Simulation summary

formula  symmetry  case  functional  remark  result  expt.
Au₈In₂Ge(001) surface  Immm  5.9 Å thick film  LDA  doubtful  electronic DOS in a window of about ±0.2 eV centered on the Fermi energy 0.331 states/eV per atom  -
Pt(001) surface  Fm3̄m  9.8 Å thick film  PBEsol  -  surface formation energy 2.26 J/m2  Pt (Fm-3m): mean surface energy 2.28 J/m² (polycrystal)